DFT results

Calculations on In15SnBi4 (P4/mmm) with r²SCAN+rVV10 yield a density of states at the Fermi level of 0.43 per eV per atom.
With r²SCAN+U, we obtain for monoclinic Am5 O12 V2 (C2/m, #12) a density of states at the Fermi level of 0.46 per eV per atom.
Calculations on monoclinic Fe1 Ga2 Zr8 (C2/m, #12) with r2SCAN yield a density of states at the Fermi level of 0.79 per eV per atom.
Calculations on orthorhombic Au1 Ba4 Pd3 (Pmm2, #25) with r2SCAN yield a density of states at the Fermi level of 0.42 per eV per atom.
Calculations on monoclinic Te3 Ti2 (C2/m, #12) with r2SCAN yield a density of states at the Fermi level of 0.48 per eV per atom.
With r2SCAN, we obtain for hexagonal Lu1 Mn6 Sn6 (P6/mmm, #191) a density of states at the Fermi level of 0.51 per eV per atom.
With r2SCAN, we obtain for monoclinic Ca4 Ru1 Zn1 (C2/c, #15) a density of states at the Fermi level of 0.71 per eV per atom.
With r2SCAN, we obtain for hexagonal C2 Nb3 S1 (P63/mmc, #194) a density of states at the Fermi level of 0.36 per eV per atom.